PBEsol + Boltzmann transport run on Co-terminated fluorite CoSi2(210) with a flat, clean surface, primitive surface cell (remark: the same calculation in r2SCAN missed its lab check on pure metals) finished: non-specularity 1 − p of electron scattering (0 if specular) = 0.770, surface-scattering contribution to the resistivity–thickness product per surface, thick-film limit, averaged over current directions = 13.08 μΩ cm nm, resistivity increase due to surface scattering times film thickness, per surface, for thick films carrying current along [001] = 12.55 μΩ cm nm, resistivity increase due to surface scattering times film thickness, per surface, for thick films carrying current along [1-20] = 13.60 μΩ cm nm, unrelaxed 1 − p, with p the Fuchs specularity parameter (0 for specular reflection) = 0.729, Δρ·d per surface, thick-film limit, p = 0 = 16.98 μΩ cm nm
transition-state theory on rev-vdW-DF2//r²SCAN+rVV10 run on hydroxylated m-ZrO2(-111) with 4.5 bridging OH/nm², reaction Ru(tmm)(CO)3 → Ru(tmm)(CO)2* + CO (Ru(tmm)(CO)3 = tricarbonyl(trimethylenemethane)ruthenium) at a full inhibitor layer of 3-hexyne (bound by hexyne + H* → C6H11*; 3.0 per nm²), lateral cell area 1.33 nm², under 10 Pa of gas (remark: not checked against measurements; from a constrained structure, not a true saddle; the final products' energy is unknown; with estimated vibrations) finished: log10 of the site-normalized net reaction rate in s⁻¹ at 150 °C, with competing channels neglected = -49.5, log10 of the site-normalized net reaction rate in s⁻¹ at 250 °C, with competing channels neglected = -40.2, log10 of the site-normalized net reaction rate in s⁻¹ at 350 °C, with competing channels neglected = -33.8
r2SCAN run on alpha-diplatinum silicide (remark: not checked against measurements) finished: squared Drude plasma frequency (ħω_p)² along a = 38.3 eV², squared Drude plasma frequency (ħω_p)² along c = 88.3 eV²
r2SCAN run on a-InGaZnO4 obtained at a quenching rate of 270 K ps⁻¹, O atom (neighbours Ga at 1.90 Å (which has 4 O), Zn at 1.97 Å (4 O), In at 2.24 Å (5 O), In at 2.28 Å (6 O)), defect-free quenched configuration #8 (remark: not checked against measurements; a learned potential made the glass) finished: O 1s binding energy shift in the initial-state approximation, relative to the O mean in the pristine film = 0.66 eV